Simulation summary

crystal & symmetry & case & functional & remark & mean radial displacement of the defect's first coordination shell (positive outward) [Å] & maximum host-atom displacement Δr$_{max}$ [Å] \\
\hline
cubic ZrTaV$_{4}$ & F$\bar{4}$3m, No. 216 & neutral vanadium-on-tantalum antisite defect, 24-atom simulation cell & r²SCAN & - & -0.016 & 0.018 \\
monoclinic CrFe$_{5}$Ni$_{6}$ & C2/m, No. 12 & neutral chromium-on-iron antisite defect (next to 1 Cr, 3 Fe and 8 Ni), 24-atom simulation cell & r²SCAN & doubtful & 0.018 & 0.069 \\
orthorhombic La$_{2}$TaN$_{3}$O & Immm, No. 71 & neutral missing nitrogen atom (next to 2 Ta), 35-atom simulation cell & r²SCAN & - & 0.060 & 0.203 \\
tetragonal Na$_{6}$S$_{2}$O$_{9}$ & I4/mmm, No. 139 & neutral missing sulfur atom, 34-atom simulation cell & HSE & - & -0.214 & 0.215 \\
Y2Pd5Ag & I4/mmm & neutral Y-on-Pd antisite (next to 8 Pd and 4 Y), 32-atom cell & r²SCAN & - & 0.087 & 0.204 \\
Janus SnSSe & P3m1 & neutral Sn-on-Se antisite, 27-atom cell & rev-vdW-DF2 & - & 0.028 & 0.568 \\
cubic Nb$_{3}$Ru & Pm$\bar{3}$n, No. 223 & neutral missing ruthenium atom, 32-atom simulation cell & r²SCAN & - & 0.030 & 0.031 \\
tetragonal CsNaHgTe$_{2}$ & I$\bar{4}$m2, No. 119 & neutral tellurium-on-mercury antisite defect, 45-atom simulation cell & r²SCAN & - & 0.235 & 0.464 \\
W5MoN6 & P3m1 & neutral N vacancy (site 2 of 6), 48-atom cell & r²SCAN & - & -0.109 & 0.128 \\
monoclinic LaTeO$_{4}$F & C2/m, No. 12 & neutral missing tellurium atom, 28-atom simulation cell & HSE & - & -0.531 & 2.364 \\
tetragonal AgAl$_{7}$ & P4/mmm, No. 123 & neutral missing aluminum atom (site 4 of 4), 32-atom simulation cell & r²SCAN & - & -0.042 & 0.058 \\
tetragonal Y$_{3}$RuAu$_{2}$ & P4/mmm, No. 123 & neutral missing gold atom, 24-atom simulation cell & r²SCAN & - & -0.019 & 0.094 \\
orthorhombic CrIn$_{2}$Se$_{4}$ & Imma, No. 74 & neutral chromium-on-indium antisite defect (6-fold site), 28-atom simulation cell & r²SCAN & - & -0.138 & 0.154 \\
Hf2NbAl & P4/mmm & neutral Al vacancy, 32-atom cell & r²SCAN & - & 0.036 & 0.166 \\
trigonal HfZrSe$_{2}$Te$_{2}$ & P3m1, No. 156 & neutral tellurium-on-selenium antisite defect (site 2 of 4), 48-atom simulation cell & rVV10 & - & 0.066 & 0.078 \\
Ca3Ni2Zn2Sb4 & P-3m1 & neutral Zn-on-Ca antisite (9-fold site), 33-atom cell & r²SCAN & - & -0.292 & 0.755 \\
tetragonal Sc$_{5}$IrPt$_{4}$ & P4/mmm, No. 123 & neutral missing scandium atom (site 2 of 3), 40-atom simulation cell & r²SCAN & - & 0.030 & 0.239 \\
trigonal BaTiP$_{2}$S$_{8}$ & P$\bar{3}$, No. 147 & neutral missing phosphorus atom, 36-atom simulation cell & r²SCAN & - & -0.481 & 1.996 \\
HfSn3S8 & Pm & neutral Sn vacancy (site 1 of 3), 24-atom cell & r2SCAN+D3(BJ) & - & -0.275 & 1.303 \\
RuLaBa2O6 & #148 & V_O^0, 30 atoms per supercell & r²SCAN & not the ground state & 0.022 & 0.784 \\
SrCa2YPt & P4/mmm & neutral Sr vacancy, 30-atom cell & r²SCAN & - & -0.041 & 0.211 \\
tetragonal URuGa$_{5}$ & P4/mmm, No. 123 & neutral missing ruthenium atom, 28-atom simulation cell & GGA-PBEsol & - & -0.095 & 0.101 \\
tetragonal PdAu$_{12}$Ag$_{3}$ & P4/mmm, No. 123 & neutral missing gold atom (site 5 of 5), 32-atom simulation cell & r²SCAN & - & -0.039 & 0.077 \\
tetragonal CaAgAl$_{6}$ & P4/mmm, No. 123 & neutral missing aluminum atom (4-fold site), 32-atom simulation cell & r²SCAN & - & -0.133 & 0.253 \\